According to r2SCAN+U, MoCoSr2O6 (space group Fm-3m) has a calculated density of 5.70 g/cm³ and a formation energy with respect to competing phases of 8 meV/atom.
According to r2SCAN+U, CrAsO4 (space group Imma) has a calculated density of 4.13 g/cm³.
At the DFT (PBE) level, LaTl2Br5 (space group Pbam) shows a calculated density of 5.26 g/cm³, a formation energy with respect to competing phases of 12 meV/atom and a cohesive energy of the solid of 3.33 eV per atom. As measured, LaTl2Br5 (Pnma) has a density of 5.98 g/cm³ (single crystal, Ce-doped).
At the r2SCAN meta-GGA level, CuAg3F6 (space group P21/c) shows a calculated density of 6.21 g/cm³, a formation energy with respect to competing phases of -19 meV/atom and a cohesive energy of the solid of 3.22 eV per atom.
At the r2SCAN meta-GGA level, NaAgF3 (space group Pnma) shows a calculated density of 4.52 g/cm³, a formation energy with respect to competing phases of 16 meV/atom and a cohesive energy of the solid of 3.29 eV per atom.
At the r2SCAN+U level, VSrF6 (space group Fm-3m) shows a calculated density of 2.72 g/cm³ and a formation energy with respect to competing phases of 31 meV/atom.
At the DFT (PBE) level, Ir3Ru4Zr4As6 (space group I4/mmm) shows a calculated density of 10.75 g/cm³, a cohesive energy of the solid of 6.02 eV per atom and a DOS at the Fermi level of 0.44 per eV per atom.
At the DFT (PBE) level, GaMo4S8 (space group F-43m) shows a calculated density of 4.99 g/cm³, a formation energy with respect to competing phases of 43 meV/atom, a cohesive energy of the solid of 4.81 eV per atom and a DOS at the Fermi level of 0.78 per eV per atom.